Ag2MgSiO4 (I-42m); SevenNet-0 (machine-learned potential) (remark: without LO-TO splitting); top optical phonon 810 cm⁻¹
SrHfSe3 (P-1), on the lattice of BaHfSe3; DFT (r2SCAN) (remark: without LO-TO splitting); top optical phonon 220 cm⁻¹
sodium lithium silver iodide (NaLi2AgI4) (I-42m), uniaxially strained by -4.5% along [110], zero transverse strain; DFT (PBEsol) (remark: without LO-TO splitting); top optical phonon 312 cm⁻¹
aluminum monoselenide (R-3m); rVV10 (remark: without LO-TO splitting); top optical phonon 442 cm⁻¹